First-principles data

crystal  symmetry  theory  energy of formation [eV/atom]
monoclinic Mg2ScNbN4  P2/m  r2SCAN  -1.4
BaMnGe2Cl8  P-1  r²SCAN+U+rVV10  -1.5